DFT results

PBEsol run on Li2Cu2TiS4 in I-42m, (001) surface, 5.6 Å film finished: γ_surf = 0.45 J/m2
PET-OMat-S (machine-learned potential) run on tetragonal calcium tin phosphide (Ca4SnP) in P4/mmm, (101) face, 4.1 Å thick layer finished: γ_surf = 0.42 J/m2
HSE06 run on tetragonal intermetallic Ba2Au(100) in I4/mcm, 11.8 Å thick layer (remark: doubtful: it includes the strain energy of another functional's geometry) finished: γ_surf = 0.19 J/m2
PBEsol run on monoclinic nickel zirconium germanide (Ni2Zr3Ge4) in C2/m, (010) face, 4.0 Å thick layer finished: γ_surf = 1.65 J/m2
rigid-ion Morse (force field) run on orthorhombic Zr2TiGeO8(010) in Imm2, 9.9 Å thick layer finished: γ_surf = 1.79 J/m2
r²SCAN run on trigonal intermetallic CoAg2Cu3(11-20) in P-3m1, 8.0 Å thick layer finished: γ_surf = 1.25 J/m2
OFR2 run on BaPdAgZn in R3m, (11-20) surface, 6.7 Å film (remark: doubtful: it includes the strain energy of another functional's geometry) finished: γ_surf = 0.78 J/m2
PET-MAD-S 1.6 (machine-learned potential) run on hexagonal scandium silver germanide (ScAgGe) in P-62m, (10-10) face, 19.7 Å thick layer finished: γ_surf = 1.46 J/m2
PBEsol run on SrMgAu in Pnma, (010) surface, 4.5 Å film finished: γ_surf = 0.65 J/m2
BLYP run on Ir2PdSi2 in P4/mbm, (100) surface, 7.0 Å film (remark: doubtful: it includes the strain energy of another functional's geometry) finished: γ_surf = 1.51 J/m2
WC run on NbAu2 in P6/mmm, (10-10) surface, 16.0 Å film (remark: doubtful: it includes the strain energy of another functional's geometry) finished: γ_surf = 2.19 J/m2
HSE06 run on monoclinic palladium telluride (PdTe5) in P2/m, (100) face, 10.2 Å thick layer (remark: doubtful: it includes the strain energy of another functional's geometry) finished: γ_surf = 0.26 J/m2
r²SCAN run on tetragonal Ti2Nb2CN3(110) in P4mm, 4.3 Å thick layer finished: γ_surf = 1.44 J/m2
MACE-MPA-0 (machine-learned potential) run on NiIn2 in Fddd, (010) surface, 7.0 Å film finished: γ_surf = 0.71 J/m2
r2SCAN+SOC run on CaLaZnIn in F-43m, (110) surface, 5.3 Å film (remark: doubtful: it includes the strain energy of another functional's geometry) finished: γ_surf = 0.76 J/m2
LDA run on orthorhombic calcium arsenide (CaAs2) in Pnma, (010) face, 9.4 Å thick layer (remark: doubtful: it includes the strain energy of another functional's geometry) finished: γ_surf = 0.72 J/m2
MACE-MPA-0 (machine-learned potential) run on NbWGe4 in C2/m, (110) surface, 12.4 Å film finished: γ_surf = 1.44 J/m2
r2SCAN+D3(BJ)-ATM run on rhombohedral strontium bismuth oxide (SrBiO3) in R-3, (11-20) face, 12.2 Å thick layer finished: γ_surf = 0.71 J/m2
PBEsol run on orthorhombic barium phosphide (Ba5P4) in Cmce, (001) face, 8.3 Å thick layer finished: γ_surf = 0.43 J/m2
r²SCAN run on Mn2Ge in P63/mmc, (10-10) surface, 7.1 Å film (remark: doubtful: it includes the strain energy of another functional's geometry) finished: γ_surf = 1.28 J/m2
MS0 run on cubic intermetallic Ta2VFe(110) in Fm-3m, 6.5 Å thick layer (remark: doubtful: it includes the strain energy of another functional's geometry) finished: γ_surf = 2.93 J/m2
WC run on orthorhombic AlSiP3(100) in Pnma, 8.8 Å thick layer (remark: doubtful: it includes the strain energy of another functional's geometry) finished: γ_surf = 0.88 J/m2
PBEsol run on tetragonal NaBaAgSnSe4(100) in I-4, 3.7 Å thick layer finished: γ_surf = 0.28 J/m2
r²SCAN run on tetragonal intermetallic Pd8Cu(110) in I4/mmm, 11.5 Å thick layer finished: γ_surf = 1.71 J/m2
PET-MAD-S 1.6 (machine-learned potential) run on Ba8ZnGa2 in C2/m, (110) surface, 11.0 Å film finished: γ_surf = 0.40 J/m2
SG4 run on monoclinic scandium indium telluride (Sc3In2Te6) in C2/m, (110) face, 17.8 Å thick layer (remark: doubtful: it includes the strain energy of another functional's geometry) finished: γ_surf = 0.41 J/m2
HSE06 run on tetragonal intermetallic MnFe2PdNi2(110) in P4mm, 3.7 Å thick layer (remark: doubtful: it includes the strain energy of another functional's geometry) finished: γ_surf = 1.67 J/m2
SOGGA run on orthorhombic intermetallic Ir2RhAl8(001) in Immm, 11.4 Å thick layer (remark: doubtful: it includes the strain energy of another functional's geometry) finished: γ_surf = 2.00 J/m2
HISS run on monoclinic Pb6Se5Te(010) in C2/m, 6.5 Å thick layer (remark: doubtful: it includes the strain energy of another functional's geometry) finished: γ_surf = 0.61 J/m2
MACE-MPA-0 (machine-learned potential) run on monoclinic intermetallic Mg3La2Co2(100) in C2/m, 5.0 Å thick layer finished: γ_surf = 0.56 J/m2
PBEsol run on hexagonal Sc4C2SbTe(11-20) in P-6m2, 8.6 Å thick layer finished: γ_surf = 1.38 J/m2
optB88-vdW run on monoclinic CdZnSeTe(010) in Cc, 17.2 Å thick layer (remark: doubtful: it includes the strain energy of another functional's geometry) finished: γ_surf = 0.43 J/m2